Calculated properties

Q: What does r2SCAN give for RbSbO₂ (C2/c)?
A: The lattice constant a is 7.998 angstrom, the lattice constant b is 9.012 angstrom, the lattice constant c is 5.586 angstrom, the theoretical density is 4.720 g cm⁻³, the mean NN distance is 2.188 angstrom and the conventional unit-cell parameter β is 123.3 °.

When unstrained Hf2S (P63/mmc) is measured, the density is 11 g/cm³ (x-ray). When unstrained Hf2S (anti-2Ha-NbS2 type, P63/mmc) is measured, a = 3.37, c = 11.79 Å.
Task: estimate the r2SCAN result for Hf₂S (P6₃/mmc) ((0001) biaxial strain, ε = +0.75%).
Answer: lattice constant a 3.407 angstrom, lattice constant c 11.68 angstrom, theoretical density 11.00 g cm⁻³, mean NN distance 2.631 angstrom, d_min(S–first shell) 2.631 angstrom and maximum distance from S to its first-shell neighbors 2.631 angstrom